Calculated properties

Task: estimate the r²SCAN on HSE06 geometries result for the Bi–vacancy pair in diamond cubic silicon (Fd-3m, no. 227) (charge +1, spin 1, about Cs symmetry, nucleus: Si with 3 Si at 2.34 to 2.36 Å and 1 Bi at 2.74 Å, 4.5 Å from the atom with the most spin, mean of 2 alike) (remark: the ground state is unsure).
Answer: spin-up minus spin-down electron count in the atom's Voronoi cell 0.121 electrons

Task: estimate the r²SCAN on HSE06 geometries result for C on O's site next to Si on Hf's site in HfO2 (Pca21) (charge +1, spin 1/2, on the O site with 4 Hf at a mean 2.18 Å, about C1 symmetry, nucleus: C with 1 O at 1.43 Å, 1 Si at 1.85 Å and 2 Hf at 2.35 to 2.82 Å, part of the defect and with the most spin) (remark: the electron may be partly the host's own).
Answer: spin-up minus spin-down electron count in the atom's Voronoi cell 0.722 electrons